With r²SCAN, we obtain for Al2IrMn2RhTi2 (space group P-4m2, tetragonal) an average Bader volume of Ti of 9.3 Å³, an average Bader volume of Mn of 14.3 Å³, an average Bader volume of Rh of 23.8 Å³, an average Bader volume of Ir of 26.0 Å³ and an average Bader volume of Al of 6.8 Å³. Calculations on SrRhSn5 (space group P4/mmm) with r²SCAN yield a width of the photon-energy range with hyperbolic dispersion of 0.00 eV and an average interband contribution to Im(ε) in the 800–2500 nm range of 54. With r²SCAN, we obtain for B3Ir (space group P63/mmc, hexagonal) a cell volume per atom of 8.5 Å^3/atom. With r²SCAN+U, we obtain for Ca3Ni2O7 (space group Cmc21, orthorhombic) an electronic DOS at the Fermi energy of 0.14 per eV per atom. With HSE06, we obtain for AsBa6S4 (space group Cmcm, orthorhombic) a computed VBM–CBM gap of 0.00 eV. Calculations on AgLaSb (space group P63/mmc, hexagonal) with r²SCAN+rVV10 yield a total DOS at the Fermi energy calculated with SOC of 0.08 per eV per atom. With r²SCAN+rVV10, we obtain for C22H16N6O10Zn (space group P-1, triclinic) an average Bader volume of Zn of 9.6 Å³, an average Bader volume of C of 9.6 Å³, an average Bader volume of O of 17.1 Å³, an average Bader volume of N of 11.1 Å³ and an average Bader volume of H of 4.9 Å³. Calculations on C7H14ClNS2Sn (space group P-1, triclinic) with r²SCAN+rVV10 yield a number of 2p electrons per nitrogen atom in filled states of 3.2, a nitrogen 2p band centre (filled states only, valence band top at zero) of -5.38 eV, a number of 1s electrons per hydrogen atom in filled states of 0.7, a hydrogen 1s band centre (filled states only, valence band top at zero) of -5.06 eV, a number of 5s electrons per tin atom in filled states of 1.1 and a tin 5s band centre (filled states only, valence band top at zero) of -6.77 eV.